DFT results

formula; case; theory; remark; result
ZnO (wurtzite), Mg content 16.7% of cation sites; (0001) film, biaxial strain ε = +1%, one Zn40Mg8O48 quasirandom cell, no domain walls; r2SCAN+rVV10; not checked against measurements; "33 component of the piezoelectric stress tensor e 1.54 C/m²; 31 component of the piezoelectric stress tensor e -0.60 C/m²; 15 component of the piezoelectric stress tensor e -0.46 C/m²; thin-film piezoelectric stress constant e31,f (clamped) -1.51 C/m²"
Al0.83Sc0.17N (wurtzite), Gd content 2.08% of cation sites; fully relaxed, single Al39Sc8GdN48 SQS, single domain; r2SCAN+rVV10; not checked against measurements; "33 component of the piezoelectric stress tensor e 1.93 C/m²; 31 component of the piezoelectric stress tensor e -0.67 C/m²; 15 component of the piezoelectric stress tensor e -0.32 C/m²; thin-film piezoelectric stress constant e31,f (clamped) -1.53 C/m²"
Al0.75Sc0.25N (wurtzite), In content 4.17% of cation sites; fully relaxed, single Al34Sc12In2N48 SQS, single domain; LDA; not checked against measurements; "33 component of the piezoelectric stress tensor e 2.32 C/m²; 31 component of the piezoelectric stress tensor e -0.76 C/m²; 15 component of the piezoelectric stress tensor e -0.31 C/m²; thin-film piezoelectric stress constant e31,f (clamped) -2.06 C/m²"
wurtzite Al0.67Sc0.33N with La on 8.33% of the cation sites; (0001) film at +1% biaxial strain, one quasi-random Al28Sc16La4N48 cell, single domain; LDA; not checked against measurements; "33 component of the piezoelectric stress tensor e 2.92 C/m²; 31 component of the piezoelectric stress tensor e -0.69 C/m²; 15 component of the piezoelectric stress tensor e -0.39 C/m²; thin-film piezoelectric stress constant e31,f (clamped) -2.72 C/m²"
Al0.67Sc0.33N (wurtzite), La content 16.7% of cation sites; (0001) film, biaxial strain ε = -1%, one Al24Sc16La8N48 quasirandom cell, no domain walls; LDA; not checked against measurements; "33 component of the piezoelectric stress tensor e 2.14 C/m²; 31 component of the piezoelectric stress tensor e -0.80 C/m²; 15 component of the piezoelectric stress tensor e -0.64 C/m²; thin-film piezoelectric stress constant e31,f (clamped) -2.11 C/m²"
ZrO2 in space group Pca2₁ (No. 29); (111) film, +3% biaxial strain, single domain, axis 1 = long axis, axis 3 ∥ P (fluorite reference); PBEsol; not checked against measurements; "33 component of the piezoelectric stress tensor e -1.98 C/m²; 31 component of the piezoelectric stress tensor e -3.41 C/m²; 32 component of the piezoelectric stress tensor e -2.62 C/m²; 15 component of the piezoelectric stress tensor e -0.47 C/m²; 24 component of the piezoelectric stress tensor e 0.92 C/m²"
wz-Al0.75Sc0.25N with Zr and compensating vacancies on 6.25% and 2.08% of the cation lattice sites, respectively; (0001) film, biaxial strain ε = +3%, one Al32Sc12Zr3N48 quasirandom cell, no domain walls; PBEsol; "not checked against measurements; functionals disagree widely"; 33 component of the piezoelectric stress tensor e 3.74 C/m²
cerium-doped HfO2 in the polar Pca2_1 phase, Ce on 6.25% of cation sites; (001) thin film under 0% epitaxial strain, equal biaxial, one Hf30Ce2O64 SQS supercell, single-domain, Cartesian 1 along the longest lattice vector of the polar cell, 3 along +P with fluorite as the zero of polarization; r2SCAN+rVV10; not checked against measurements; "33 component of the piezoelectric stress tensor e -1.48 C/m²; 31 component of the piezoelectric stress tensor e -1.55 C/m²; 32 component of the piezoelectric stress tensor e -1.46 C/m²; 15 component of the piezoelectric stress tensor e -0.20 C/m²; 24 component of the piezoelectric stress tensor e 0.64 C/m²"
ZrO2 (polar orthorhombic Pca2₁) doped with Mg on 3.12% of the cation sublattice and charge-balanced by vacancies on 1.56% of O sites; (001) thin film under -1% epitaxial strain, equal biaxial, one Zr31MgO63 SQS supercell, single-domain, Cartesian 1 along the longest lattice vector of the polar cell, 3 along +P with fluorite as the zero of polarization; LDA; not checked against measurements; "33 component of the piezoelectric stress tensor e -1.30 C/m²; 31 component of the piezoelectric stress tensor e -0.53 C/m²; 32 component of the piezoelectric stress tensor e -1.70 C/m²; 15 component of the piezoelectric stress tensor e -0.05 C/m²; 24 component of the piezoelectric stress tensor e 0.86 C/m²"
Hf0.5Zr0.5O2 (polar orthorhombic Pca2₁) doped with Lu on 6.25% of the cation sublattice and charge-balanced by vacancies on 1.56% of O sites; σ = 0, Hf15Zr15Lu2O63 SQS (one configuration), monodomain, direction 1 = longest axis, direction 3 = +P defined from the fluorite structure; HSE06; not checked against measurements; "33 component of the piezoelectric stress tensor e -1.15 C/m²; 31 component of the piezoelectric stress tensor e -1.57 C/m²; 32 component of the piezoelectric stress tensor e -1.43 C/m²; 15 component of the piezoelectric stress tensor e -0.25 C/m²; 24 component of the piezoelectric stress tensor e 0.57 C/m²"
GaN (wurtzite), In content 8.33% of cation sites; fully relaxed, single Ga44In4N48 SQS, single domain; r2SCAN+rVV10; not checked against measurements; "33 component of the piezoelectric stress tensor e 0.84 C/m²; 31 component of the piezoelectric stress tensor e -0.46 C/m²; 15 component of the piezoelectric stress tensor e -0.33 C/m²; thin-film piezoelectric stress constant e31,f (clamped) -0.68 C/m²"
Mg/Hf co-substituted wurtzite GaN with cation-site fractions of 25% Mg and 25% Hf; fully relaxed, single Ga24Mg12Hf12N48 SQS, single domain; PBEsol; not checked against measurements; "33 component of the piezoelectric stress tensor e 2.47 C/m²; 31 component of the piezoelectric stress tensor e -0.49 C/m²; 15 component of the piezoelectric stress tensor e -0.26 C/m²; thin-film piezoelectric stress constant e31,f (clamped) -2.16 C/m²"
polar orthorhombic (Pca21) HfO2; (001) film at -3% biaxial strain, single domain, axis 1 the long one and 3 along the polarization as counted from fluorite; LDA; not checked against measurements; "33 component of the piezoelectric stress tensor e -0.62 C/m²; 31 component of the piezoelectric stress tensor e -0.60 C/m²; 32 component of the piezoelectric stress tensor e -1.54 C/m²; 15 component of the piezoelectric stress tensor e 0.07 C/m²; 24 component of the piezoelectric stress tensor e 0.91 C/m²"
GaN (wurtzite), Gd content 25% of cation sites; fully relaxed, single Ga36Gd12N48 SQS, single domain; HSE06; not checked against measurements; "33 component of the piezoelectric stress tensor e 1.40 C/m²; 31 component of the piezoelectric stress tensor e -0.59 C/m²; 15 component of the piezoelectric stress tensor e -0.33 C/m²; thin-film piezoelectric stress constant e31,f (clamped) -1.20 C/m²"
wurtzite Al0.75Sc0.25N with 6.25% Mg on the cation sublattice compensated by V_N on 2.08% of N sites; fully relaxed, single Al33Sc12Mg3N47 SQS, single domain; r2SCAN+rVV10; not checked against measurements; "33 component of the piezoelectric stress tensor e 2.42 C/m²; 31 component of the piezoelectric stress tensor e -0.70 C/m²; 15 component of the piezoelectric stress tensor e -0.26 C/m²; thin-film piezoelectric stress constant e31,f (clamped) -2.04 C/m²"
polar orthorhombic (Pca21) HfO2 with Ti on 12.5% of the cation sites; (111) film at -2% biaxial strain, one quasi-random Hf28Ti4O64 cell, single domain, axis 1 the long one and 3 along the polarization as counted from fluorite; LDA; not checked against measurements; "33 component of the piezoelectric stress tensor e -1.85 C/m²; 31 component of the piezoelectric stress tensor e -1.23 C/m²; 32 component of the piezoelectric stress tensor e -1.62 C/m²; 15 component of the piezoelectric stress tensor e -0.18 C/m²; 24 component of the piezoelectric stress tensor e 0.86 C/m²"